First-principles data

Q: What does r2SCAN with HSE06 band edges give for C on S's site in zinc-blende ZnS (F-43m) (with the pure elements as reservoirs) (remark: not checked against measurements)?
A: The formation energy with Fermi level in mid gap is 5.74 eV and the most stable charge with Fermi level in mid gap is -1 e.

Q: What does PBEsol on HSE06 geometries give for an O interstitial complexed with an O interstitial in ferroelectric orthorhombic hafnium oxide (charge +1, spin 1/2, about C1 symmetry, nucleus: O with 1 O at 1.32 Å and 3 Hf at 2.15 to 2.80 Å, part of the defect, 1.32 Å from the atom with the most spin) (remark: this charge is never the stable one; the electron may be partly the host's own)?
A: The isotropic ¹⁷O hyperfine coupling a is -11.6 MHz, the axial ¹⁷O hyperfine coupling b (A∥ = a + 2b) is -42.4 MHz, the quadrupole coupling eQVzz/h of ¹⁷O is -14.5 MHz and the net spin on the atom (in its Voronoi cell) is 0.243 electrons.

Task: estimate the HISS + transition-state theory with a kT/h prefactor result for a vacant oxygen site near the boundary between the HfO₂ overlayer and gallium-terminated GaAs(001) (0.1 Å into the GaAs from interface 1, the upper cation-terminated (001) face of GaAs against HfO2, total charge +1, reaction: H in the O vacancy → the vacancy + H on a nearby anion) (remark: one path at one site in one model; not checked against measurements).
Answer: log10 of the zero-point-corrected forward rate per second (at 125 °C) -7.9, log10 of the zero-point-corrected forward rate per second (at 400 °C) 0.8, log10 of the zero-point-corrected reverse rate per second (at 125 °C) -1.1 and log10 of the zero-point-corrected reverse rate per second (at 400 °C) 4.9

Q: What does GGA-PBEsol give for ZrO₂ (Pca2₁) (+2% biaxial strain relative to the polar phase's (011) plane, lowest-energy orientation for this phase) (remark: not checked against measurements)?
A: The shortest edge of the pseudocubic cell is 5.054 Å, the middle edge of the pseudocubic cell is 5.087 Å and the longest edge of the pseudocubic cell is 5.362 Å.

Task: estimate the r2SCAN+rVV10 result for a free-standing (101) slab of tetragonal (P42/nmc) Hf₀.₅Zr₀.₅O₂ with 6 cation layers (3.6 x 3.6 x 5.2 Å reference cell for hkl, interleaved Hf and Zr planes, top and bottom surfaces each with 2 H₂O adsorbed per 45 Å² cell) (remark: not checked against measurements).
Answer: polar displacement of the cations relative to the anions in the film's middle (in-plane magnitude) 0.025 Å and polar displacement of the cations relative to the anions in the film's middle (out-of-plane magnitude) 0.001 Å

Task: estimate the HSE06 on r2SCAN+rVV10 geometries result for wurtzite AlN with Fe on 8.33% of the cation sites (stress-free, one quasi-random Al44Fe4N48 cell, uniform polarization reversal through the layered hexagonal structure) (remark: not checked against measurements; an electronic state is unsure).
Answer: switching barrier 213.5 meV per formula unit

Q: What does HSE06 on r2SCAN geometries give for a Ga atom (neighbours O at 1.84, 1.87, 1.88 and 1.88 Å; nearest metal Zn at 2.87 Å; 2.49 Å from the defect) at interstitial H (charge +1; as a hydroxyl; nearest metals Zn at 2.3 Å, Zn at 2.4 Å, Ga at 2.5 Å, Zn at 2.8 Å and Zn at 3.0 Å) in amorphous Ga-Zn oxide (Ga:Zn = 1:2) (remark: such values missed their lab check; a learned potential made the glass; the sign means little, as η is near 1)?
A: The quadrupole coupling C_Q of ⁷¹Ga is -13.5 MHz and the field-gradient asymmetry η is 0.97.

Task: estimate the rev-vdW-DF2 on r2SCAN+rVV10 geometries result for one V atom on free-standing monolayer 1H-MoSe2 with a vacancy of one Mo and all its six Se neighbours (remark: not checked against measurements; the top is a crossing of two electronic states; the empty opening is metastable; leaving the opening costs more).
Answer: barrier to pass through the sheet from its deepest site 1.08 eV

Q: What does r2SCAN+rVV10 give for the band of the Si-O stretch of O bonded to Hf and Si (mixed with the Hf-O stretch of O bonded to Hf and Si; one mode per cell) at the reacting site after the step Hf-O-H* + TiCl4 → Hf-O-TiCl3* + HCl (earlier: HfCl4 binds at O-H and loses Cl as HCl, then H2O replaces the grafted group's Cl with OH, releasing HCl (three times)) on α-cristobalite SiO2(101) with 4.9 single silanols per nm² (1.6 nm² cell) (remark: not checked against measurements; the product may have lower forms)?
A: The infrared intensity (per cell, field normal to the surface) is 310 km/mol.

Q: What does DD-PBE0 on HSE06 geometries give for a Co atom occupying a Sn lattice site in tetragonal rutile tin dioxide (charge 0, spin 1/2, about D2h symmetry, nucleus: Sn with 6 O at 2.04 to 2.11 Å, 3.66 Å from the atom with the most spin, mean of 4 alike) (remark: the isotropic part lacks core polarization)?
A: The isotropic ¹¹⁹Sn hyperfine coupling a is -22.0 MHz and the axial ¹¹⁹Sn hyperfine coupling b (A∥ = a + 2b) is 0.66 MHz.

Task: estimate the r2SCAN-D4//ωB97X-D3(BJ) result for MoO(OH)Cl₃ + H₂O → MoO(OH)₂Cl₂ + HCl (gas-phase protonolysis) (remark: the same calculation in ωB97M-V missed its lab check on transition metals' reaction enthalpies).
Answer: reaction enthalpy at 298 K -6.9 kJ/mol

Q: What does HSE06 hybrid DFT give for a S atom occupying an O lattice site complexed with a S atom occupying an O lattice site in wurtzite zinc oxide (P6₃mc) (lowest-energy structure taken separately for each charge) (remark: the pair may not be bound; not checked against measurements)?
A: The transition level above valence band (+2/0) is 0.58 eV, the pressure coefficient of the transition level's height above the valence band (+2/0) is -15 meV/GPa and the pressure coefficient of the transition level's depth below the conduction band (+2/0) is 31 meV/GPa.

Q: What does RPBE on r2SCAN geometries give for Si diffusion by exchange with a vacancy in cubic OsAl (Pm3̄m) (substituting for Al, as a complex with a vacant Al site) (remark: not checked against measurements; an upper bound; activation energies built on it missed their lab check)?
A: The migration barrier (in all three dimensions) is 3.44 eV and the top of the highest hop in which the guest moves (above the lowest guest-vacancy pair) is 3.00 eV.

Q: What does rev-vdW-DF2 give for HI* → H* + I* on (CH₃)₃CN-precovered Mo(110) (2.9 (CH₃)₃CN/nm²) (slab area 1.75 × 10⁻¹⁴ cm² per cell) (remark: this method missed its lab check on clean surfaces' barriers; the saddle is mainly another motion than the bond's breaking)?
A: The activation barrier from the adsorbed reactant is 0.10 eV and the reverse activation barrier from the separately adsorbed products is 2.72 eV.

Q: What does HSE06 on r2SCAN geometries give for an O atom (bonded to 2 Ga and 1 Zn; 3.58 Å from the defect) at an O vacancy holding two H (charge 0; as two H on metals; the missing O was bonded to 3 Ga and 1 Zn; nearest metals Ga at 1.7 Å, Ga at 2.0 Å, Ga at 2.4 Å, Zn at 2.7 Å and Ga at 3.5 Å) in amorphous In-Ga-Zn oxide (In:Ga:Zn = 1:4:1) (remark: such values missed their lab check; a learned potential made the glass)?
A: The quadrupole coupling C_Q of ¹⁷O is -4.63 MHz.

Task: estimate the ωB97M-V/C-PCM//B3LYP-D4 result for the aqueous cleavage of the Si-O bond of Si(OH)3-OH by water (helped by HF) (3 further explicit waters, etchant at 1 mol/L, associative path) (remark: this method missed its lab check; the change with temperature is unreliable).
Answer: log10 of the Eyring rate per bond in s⁻¹ (80 °C, 1 mol/L of etchant) -1.6

Q: What does r2SCAN meta-GGA give for an O vacancy near the interface of HfSiO4 on Si(001) (2.9 Å into the amorphous HfSiO4 from interface 2, the lower (001) face of Si against HfSiO4, at a site bonded to 3 Hf) (remark: one site in one model; one charge is only metastable; includes a wider rearrangement of the stack; the carrier is trapped on other atoms nearby; not converged with the cell's size; a lower structure may be missing; the same calculation in HSE06 missed its lab check)?
A: The transition level above valence band of Si (+2/+1) is 0.83 eV.

Task: estimate the r2SCAN+rVV10//rev-vdW-DF2 result for C–H bond scission in CH* to give C* and H* on Ir(111) at a precoverage of 3.9 N/nm² (slab area 1.03 × 10⁻¹⁴ cm² per cell) (remark: the same calculation in rev-vdW-DF2 missed its lab check on clean surfaces' barriers).
Answer: activation barrier from the adsorbed reactant 1.24 eV, reverse activation barrier from the separately adsorbed products 0.58 eV and energy of the transition state less that on the clean surface, both relative to the gas 0.66 eV

Task: estimate the ωB97M-V/SMD//B3LYP-D4 result for transition state no. 3 for aqueous Ta-O bond cleavage of the Ta₂O₅ cluster model TaO(OH)₂-OTaO(OH)₂ by HF₂⁻ together with a NH₄⁺ ion (3 further explicit waters, etchant at 1 mol/L, its parts already together, a path on which the metal first binds the new group; at this point: 2 H transfers).
Answer: Ta-O Wiberg bond order (bond to the leaving group) 0.69, intrinsic atomic orbital charge on the central Ta 2.05 e and intrinsic atomic orbital charge on the leaving O -0.84 e

Task: estimate the HISS result for a N atom occupying an O lattice site in α-alumina (total magnetization (μB): 1 for q = 0, 0 for q = -1).
Answer: mass-weighted displacement ΔQ between the charge states (0/-1) 1.50 amu^½ Å and largest displacement of an atom between the charge states (0/-1) 0.13 Å

Task: estimate the r2SCAN + T-matrix result for H on P's site in zinc-blende AlP (F-43m) (charge +2, H relaxed off the site) (remark: not checked against measurements; the defect's scattering is probably a little low; a charged defect's resonance can depend on the cell's size).
Answer: lowest resonant phonon-scattering frequency (sharp or broad, from the scattering phase shifts) 6.8 THz

Q: What does harmonic transition-state theory on RPBE//rev-vdW-DF2 give for the reaction Ir(C2H4)2(Cp)* → Ir(C2H4)(Cp)* + C2H4* on Si-terminated IrSi(011) (axes b < a < c) (remark: the saddle has no imaginary mode on a rigid slab; the reactant is unbound in this method, so this means little)?
A: The log10 of the forward rate constant in s⁻¹ (200 °C) is 11.3, the log10 of the forward rate constant in s⁻¹ (300 °C) is 12.1 and the log10 of the forward rate constant in s⁻¹ (400 °C) is 12.6.

Task: estimate the harmonic transition-state theory on RPBE//rev-vdW-DF2 result for the reaction HCOOH* → HCOO* + H* on Ru(0001) precovered with 1.3 (Cp) per nm² (1.59 nm² cell) (remark: any barrier to entering the layer is left out).
Answer: log10 of the reaction probability per collision from the gas (300 °C, if the layer doesn't block it) -4.0

Q: What does HSE06 hybrid DFT give for a Bi atom occupying a La lattice site in hexagonal lanthanum oxide (remark: spin-orbit coupling matters here, and is left out; r2SCAN misplaces the host's 4f levels; the host's gap may be too narrow)?
A: The transition level above valence band (0/-2) is 3.93 eV, the transition level below conduction band (0/-2) is 1.30 eV, the transition level above valence band (-2/-4) is 4.08 eV and the transition level below conduction band (-2/-4) is 1.15 eV.

Task: estimate the RPBE result for diffusion of the F interstitial or interstitialcy along the (11-22) twin boundary in WC-type TaN (remark: not checked against measurements).
Answer: segregation energy from the same defect in bulk TaN (negative if bound) -4.51 eV

Task: estimate the r2SCAN ΔSCF result for an O atom (neighbours Ga at 1.88 Å (which has 4 O), In at 2.06 Å (4 O), In at 2.08 Å (5 O); 2.71 Å from the defect) at an O vacancy holding one H (charge +1; as H on metal; the missing O was bonded to 4 In; nearest metals In at 2.2 Å, In at 2.2 Å, In at 2.5 Å, In at 2.6 Å and Ga at 3.6 Å) in amorphous indium gallium oxide with an atomic In:Ga ratio of 2:1 (remark: not checked against measurements; a learned potential made the glass; without the cell's charged background, about 0.2 eV higher per unit of positive charge).
Answer: core-level O 1s binding-energy shift (relative to its element's mean in the defect-free film) 0.25 eV

Task: estimate the r2SCAN+rVV10 result for the reaction Cl(g) → Cl(surface) on initially bare ZrN(100), after adsorbing 2.4 Cl per nm² (0.84 nm² cell) (remark: not checked against measurements).
Answer: mean reaction energy (from zero up to this coverage) -4.75 eV

Task: estimate the rev-vdW-DF2//r2SCAN+rVV10 result for the etch reaction PdCl2(s) + 2 NMe3(g) → PdCl2(NMe3)2(g) of PdCl₂ in its bulk form (Pnnm) (remark: only r2SCAN+rVV10 has a lab check's verdict).
Answer: overall reaction energy per atom removed -0.73 eV

Task: estimate the r2SCAN+rVV10 result for a wurtzite Al₀.₆₇Sc₀.₃₃N(0001) film sandwiched between two Pt(111) electrodes under short-circuit boundary conditions (8 cation planes thick, ordered alloy with zigzag chains of the rarer cation, fcc Pt strained to fit the film, abrupt single-domain model, polarized from bottom to top, with one added N atom in the top electrode, one per 55 Å², neutral cell, planes counted from the interface that the polarization points away from) (remark: not checked against measurements).
Answer: out-of-plane polar cation-anion offset in cation plane 1 0.44 Å, out-of-plane polar cation-anion offset in cation plane 2 0.51 Å, out-of-plane polar cation-anion offset in cation plane 3 0.51 Å, out-of-plane polar cation-anion offset in cation plane 4 0.51 Å, out-of-plane polar cation-anion offset in cation plane 5 0.51 Å and out-of-plane polar cation-anion offset in cation plane 6 0.51 Å

Task: estimate the DD-PBE0 on HSE06 geometries result for W on Al's site in wurtzite AlN (P63mc) (charge 0, spin 3/2, about Cs symmetry, nucleus: Al with 4 N at 1.87 to 1.90 Å, 3.18 Å from the atom with the most spin, mean of 2 alike) (remark: the ground state is unsure; the isotropic part lacks core polarization).
Answer: isotropic ²⁷Al hyperfine coupling a 12.4 MHz and axial ²⁷Al hyperfine coupling b (A∥ = a + 2b) 0.91 MHz

Task: estimate the r2SCAN-D4//ωB97X-D3(BJ) result for the product complex of the gas-phase protolysis Ni(acac)2 + HI → Ni(acac)I + Hacac (triplet; Hacac: acetylacetone (enol), acac: acetylacetonate) (remark: not checked against measurements; a ground state's spin is unsure).
Answer: enthalpy at 298 K relative to the separated reactants -81.5 kJ/mol

Task: estimate the r2SCAN on HSE06 geometries result for a substitutional Au dopant complexed with a substitutional In dopant in c-silicon (charge 0, spin 1, about C3v symmetry, nucleus: Si with 4 Si at 2.35 to 2.36 Å, 5.72 Å from the atom with the most spin, mean of 3 alike) (remark: the ground state is unsure).
Answer: net spin on the atom (in its Voronoi cell) 0.021 electrons